{"compound": "HfPt2SSe5", "space_group": "#156", "system": "in the unit cell of TiPt2SSe5", "method": "HSE06+D3(BJ)", "calculated E_g^dir [eV]": 1.411}
{"compound": "HLaS2", "space_group": "#11", "method": "HISS", "calculated E_g^dir [eV]": 3.772}
{"compound": "Mg2SeTe", "space_group": "#122", "system": "(100)-plane biaxial strain: -1.5%", "method": "evGW0@PBEsol", "calculated E_g^dir [eV]": 3.640}
{"compound": "CaCl6GeNa2", "space_group": "#146", "system": "(0001)-plane biaxial strain: -1.5%", "method": "WC", "calculated E_g^dir [eV]": 4.036}
{"compound": "Cd3S3TeZn", "space_group": "#160", "method": "BLYP", "calculated E_g^dir [eV]": 0.633}
{"compound": "AsIn3PSb", "space_group": "#21", "method": "CAM-B3LYP", "calculated E_g^dir [eV]": 2.398}
{"compound": "Al4As4SZn", "space_group": "#160", "method": "HSE06 hybrid DFT", "calculated E_g^dir [eV]": 2.316}
{"compound": "Mg3O4V", "space_group": "#13", "system": "(100)-plane biaxial strain: -2.4%", "method": "HSE06 hybrid DFT", "calculated E_g^dir [eV]": 3.640, "highest spin moment of any atom [μB]": 2.305, "⟨σ_∥⟩ (tension positive) [GPa]": -9.858}
{"compound": "MgHgS2", "space_group": "R3m", "system": "at 4 GPa", "method": "HSE06 hybrid DFT", "calculated E_g^dir [eV]": 1.803}
{"compound": "Al3AsInP3", "space_group": "#25", "system": "in the unit cell of GaAl3P3As", "method": "HSEsol", "calculated E_g^dir [eV]": 2.047}
{"compound": "MgSe2Sn2Te", "space_group": "#156", "method": "HSE06 hybrid DFT", "remark": "doubtful", "calculated E_g^dir [eV]": 0.262}
{"compound": "CdSb2", "space_group": "#33", "method": "GGA-PBEsol", "calculated E_g^dir [eV]": 0.593}